Simulation summary

Calculations on V3Mo2Pd (P4/mmm) with PET-OMat-S (machine-learned potential) yield an enthalpy of formation of -0.11 eV/atom.